Calculated properties

| Crystal | Space group | System | Functional | Remark | Result | measured |
|---|---|---|---|---|---|---|
| bare Ru(0001) slab | - | C atom (bonded to H, 2 C and Mo; one of 5 alike) of intact adsorbed Mo(C6H6)2, coverage 0.99 per nm² | r²SCAN+rVV10 | partly dissociated, with a bond stretched by over 18%; at best metastable, as a reacted form is lower | bond length C-H 1.08 Å; shortest bond length C-C 1.40 Å; longest bond length C-C 1.43 Å; bond length C-Mo 2.33 Å; height above the adsorbate-free surface's top heavy atom 3.7 Å | - |
| gaseous InMe(NEtMe) | - | name: (ethylmethylamido)(methyl)indium | binary-encounter-Bethe (BEB) theory on Hartree-Fock orbitals with an ωB97M-V threshold | not checked against measurements | total electron-impact ionization cross section at 8 eV 0.165 Å²; total electron-impact ionization cross section at 10 eV 0.744 Å²; total electron-impact ionization cross section at 12 eV 1.55 Å²; total electron-impact ionization cross section at 15 eV 3.12 Å²; total electron-impact ionization cross section at 20 eV 6.88 Å²; total electron-impact ionization cross section at 30 eV 12.2 Å² | - |
| atomic F adsorbed on InP(100)-(2×2), ending in P dimers with one H each | - | coverage 0.72 per nm² | rev-vdW-DF2//r²SCAN+rVV10 | not checked against measurements; a bond of the surface opens | adsorption energy (negative if bound) -3.54 eV; adsorption energy (against half a free F2 molecule) -2.36 eV | - |
| amorphous multicomponent oxide with In, Ga and Zn cations in a mole ratio of 4:2:3 | - | Ga atom (bonded to 4 O; 2.48 Å from the defect) at interstitial H (charge -1; as a hydroxyl; nearest metals Zn at 2.4 Å, Zn at 2.4 Å, Ga at 2.5 Å, Zn at 2.6 Å and Ga at 2.8 Å) | DFT (r2SCAN) | not checked against measurements; a learned potential made the glass; it may ionize in a larger cell; metals trap two of the electrons, and in HSE06 such forms are almost never as stable as charge +1; without the cell's charged background, about 0.2 eV higher per unit of positive charge; with the core hole its sign may differ | initial-state Ga 1s binding-energy shift (relative to its element's mean in the defect-free film) -0.24 eV; initial-state Ga 1s binding-energy shift (relative to the same atom without the defect) 0.02 eV | - |
| Si | Fd3̄m | substitutional Ga on the Si site at the (111) intrinsic stacking fault, charge 0, with its carrier, as in a heavily doped crystal | r²SCAN (VASP) | - | Bader charge of Ga (on the site nearest the fault plane) 0.1 e; shortest Ga-Si distance (on the site nearest the fault plane) 2.383 Å; displacement of Ga off its site (on the site nearest the fault plane) 0.02 Å; Bader charge of Ga (far from the fault) 0.1 e; shortest Ga-Si distance (far from the fault) 2.374 Å; displacement of Ga off its site (far from the fault) 0.00 Å | - |
| ZrHfO₄ | Pc | Al(Hf)-Hᵢ complex, polar orthorhombic phase, Hf and Zr in alternate (001) planes, charge 0 | DFT (r2SCAN) | such values missed their lab check | initial-state O 1s binding-energy shift from the perfect crystal (one atom 1.1 Å from the defect's centre) 1.09 eV; initial-state O 1s binding-energy shift from the perfect crystal (one atom 2.0 Å from the defect's centre) -0.26 eV; initial-state O 1s binding-energy shift from the perfect crystal (one atom 2.2 Å from the defect's centre) -0.42 eV; initial-state O 1s binding-energy shift from the perfect crystal (one atom 2.4 Å from the defect's centre, the lower in value of 2 sorts there) -0.31 eV; initial-state O 1s binding-energy shift from the perfect crystal (one atom 2.4 Å from the defect's centre, the higher in value of 2 sorts there) -0.20 eV; initial-state O 1s binding-energy shift from the perfect crystal (one atom 2.5 Å from the defect's centre) -0.19 eV | - |
| CH3CCHN(CH3)CH3 adsorbed on Al/Ni-terminated NiAl(110) | - | - | r²SCAN+rVV10//rev-vdW-DF2 | the same calculation in rev-vdW-DF2 missed its lab check | formation energy (against CH4(g), NH3(g) and H2(g)) 5.03 eV | - |
| atomic H adsorbed on Si0.5Ge0.5(100), with OH on each dimer's Si and H on its Ge, on alternate sides of the row | - | coverage 0.82 per nm² | HSE06-D3//r²SCAN+rVV10 | not checked against measurements; one random arrangement of the alloy; a bond of the surface opens | adsorption energy (negative if bound) -1.44 eV; adsorption energy (against half a free H2 molecule) 0.82 eV | - |
| a-InGaZnO₄ at a low density of 4.75 g/cm³ | - | In atom (bonded to 6 O; 2.72 Å from the defect) at interstitial H (charge +1; as a hydroxyl; nearest metals Ga at 2.3 Å, Ga at 2.6 Å, In at 2.7 Å, Ga at 2.9 Å and Ga at 3.1 Å) | DFT (r2SCAN) | not checked against measurements; a learned potential made the glass; includes a lasting rearrangement of the glass; without the cell's charged background, about 0.2 eV higher per unit of positive charge; with the core hole its sign may differ | initial-state In 1s binding-energy shift (relative to its element's mean in the defect-free film) 0.07 eV; initial-state In 1s binding-energy shift (relative to the same atom without the defect) 0.34 eV | - |
| H₂S on hydroxylated rutile SnO₂(110) (4.7 terminal OH, 4.7 bridging OH per nm²) | - | coverage 0.78 per nm², intact | r²SCAN+rVV10 | not checked against measurements; depends on the slab's thickness | adsorption energy (negative if bound) -0.37 eV | - |
| alpha-quartz SiO2 | P3221 | P on Si's site next to interstitial O, in its lowest form at each charge | DD-r²SCAN | the supercell may bias an open shell's anisotropy; not checked against measurements | slope of the formation energy with tensile biaxial strain in the (001) plane (charge 0) -11 meV/%; slope of the formation energy with tensile strain under uniaxial stress along [100] (charge 0, minimum over orientations) -6 meV/%; slope of the formation energy with tensile strain under uniaxial stress along [100] (charge 0, maximum over orientations) -2 meV/% | - |
| amorphous multicomponent oxide with In, Ga and Zn cations in a mole ratio of 2:1:1 | - | O atom (bonded to 1 In, 1 Ga and 1 Zn; 3.17 Å from the defect) at an O vacancy (charge +2; the missing O was bonded to 2 In and 2 Zn; nearest metals Zn at 2.2 Å, Zn at 2.4 Å, In at 2.5 Å, In at 2.7 Å and Ga at 2.9 Å) | DFT (r2SCAN) | not checked against measurements; a learned potential made the glass; includes a lasting rearrangement of the glass; without the cell's charged background, about 0.2 eV higher per unit of positive charge; with the core hole its sign may differ | initial-state O 1s binding-energy shift (relative to its element's mean in the defect-free film) 0.37 eV; initial-state O 1s binding-energy shift (relative to the same atom without the defect) 0.25 eV | - |
| amorphous HfO₂ with a surface OH density of 6.7 nm⁻² | - | surface Hf atom (bonded to 6 O, and to Cl of the adsorbate; 3.3 Å below the adsorbate-free surface's top heavy atom) beside intact adsorbed BCl3, coverage 0.84 per nm² | r²SCAN ΔSCF on r²SCAN+rVV10 geometries | its lab check passed, but had no case like this; one small patch, and a learned potential made the glass; a bond of the surface opens; less sure for a transition metal in a compound | core-level Hf 4f7/2 binding-energy shift (relative to the substrate's own line) 0.37 eV; initial-state part of the Hf 4f7/2 shift (relative to the substrate's own line) 0.36 eV; final-state (screening) part of the Hf 4f7/2 shift (relative to the substrate's own line) 0.01 eV | - |
| orthorhombic Hf0.5Zr0.5O2 between TiN(111) electrodes with 5.6 more O per nm² | - | Ti atom (bonded to 3 N at 2.06 to 2.13 Å, 1 C at 2.08 Å and 2 O at 2.14 to 2.23 Å; bonded to the added C; in the electrode's outer plane that the polarization points towards) at C on O's site (1.4 Å outside the electrode's outer plane that the polarization points towards) in a stack | PBEsol ΔSCF on r²SCAN geometries | atoms' shifts narrowly missed their lab check; one small model of the interface; the oxide has a head-to-head domain wall | core-level Ti 2p3/2 binding energy (from the Fermi level, calibrated to one measured line) 455.25 eV; core-level Ti 2p binding-energy shift (relative to the mean line inside the electrode without the defect) -0.35 eV; initial-state part of the Ti 2p shift (relative to the mean line inside the electrode without the defect) -0.32 eV; final-state (screening) part of the Ti 2p shift (relative to the mean line inside the electrode without the defect) -0.03 eV | - |
| Ru at the Σ3 (112)[1-10] symmetric tilt grain boundary in fcc Cu | - | one solute atom per 0.63 nm² | DFT (r2SCAN) | not checked against measurements | free-surface segregation energy from a substitutional site in bulk Cu (negative if bound) (solute at its most stable site on either fracture surface) 0.02 eV | - |
| 4-atom molybdenum cluster on the (111) surface of iridium | - | lowest form found, unreacted with the surface | DFT (PBEsol) | the same calculation in r2SCAN+rVV10 missed its lab check; rests on an intact structure that is metastable against reacting with the surface | binding energy per atom against isolated adatoms (positive if bound) 0.36 eV; energy to detach one atom as an isolated adatom 0.30 eV; energy per atom relative to the bulk metal 0.92 eV; binding energy per atom against free atoms (positive if bound) 6.20 eV; energy to split into adsorbed clusters of 2 and 2 atoms 1.52 eV | - |
| Cu substituting for Al at the coincidence interface of NiAl(110) with O-terminated α-quartz SiO2(0001) | - | one solute atom per 1.74 nm², matched at 15:8 surface cells, rotated by 30°, SiO2 strained by 2.9% and 0.8% | DFT (r2SCAN) | this method missed its lab check; an idealized interface, with no sites tried inside the SiO2; the partner has distorted; the conductor would break within itself first; the fracture surfaces are metastable; the bare oxygen-rich face may have a lower form | Rice-Wang change in the work of separation per solute atom (negative if embrittling) (solute on the NiAl fracture surface) -0.71 eV; change in the work of separation per area (solute on the NiAl fracture surface) -0.07 J/m² | - |
| a free-standing (111) film of 5 cation layers cut from polar orthorhombic (Pca21) ZrO2 | - | polar axis c, with 2 × (O replaced by 2 F) on each face per 46 Å² cell | LDA on r²SCAN+rVV10 geometries | not checked against measurements; it may have no barrier to the lower form; only metastable | vacuum level at the polarization's positive face minus that at its negative face -1.19 eV | - |
| W(110) (clean surface) | - | MoCl5 adsorbed on a full inhibitor layer of thiophene (bound by thiophene → C4H4S*; 2.7 per nm²), 1.48 nm² cell | rev-vdW-DF2//r²SCAN+rVV10 | not checked against measurements; the adsorbed precursor is ionized, so this holds only at about one per cell | molecular adsorption energy (negative if bound) -1.49 eV | - |
| an isolated pair of neutral Sc and Zr atoms | - | lowest electronic state found, spin-unrestricted | scalar-relativistic MP2 | unlike r2SCAN's | net number of unpaired spins (2.2 Å apart) 5 | - |
| gas-phase reaction BiH2(NiPr2) → BiH2 + NiPr2 | - | - | PBE0-D3(BJ) | not checked against measurements | bond dissociation enthalpy at 298 K 146.9 kJ/mol; reaction entropy at 298 K and 1 bar 177 J/(mol K) | - |
| amorphous indium gallium zinc oxide (In:Ga:Zn = 1:2:1 in atomic ratio) with interstitial hydrogen | - | 171-atom sample no. 3 | DD-PBE0 + transition-state theory with r²SCAN prefactors | a learned potential made the glass; the activation energy is too high, to judge by measurements | activation energy of the defect's diffusivity (charge +1, 100 to 400 °C) 1.28 eV; log10 of the diffusivity's Arrhenius prefactor in cm²/s (charge +1, 100 to 400 °C) -1.1 | - |
| (001)-oriented Ni₂Si surface | Pnma | outer planes as cut: Si/Ni/Ni/Si at depths of 0.0/0.6/1.3/1.9 Å, axes: 5.0 × 3.7 × 7.0 Å | RPBE//rev-vdW-DF2 | not checked against measurements | work function 4.8 eV | Ni2Si (Pnma): work function = 4.79 eV (polycrystal) |
| reaction Rh(EtCp)(CO)2* → Rh(cyclo[C(CHCH3)CHCHCHCH])(CO)2* + H* on Rh(111) | - | - | optB88-vdW//rev-vdW-DF2 | this method puts whole depositions too far uphill; a ligand is bound by another atom than usual | reaction energy (each species adsorbed separately) -0.56 eV | - |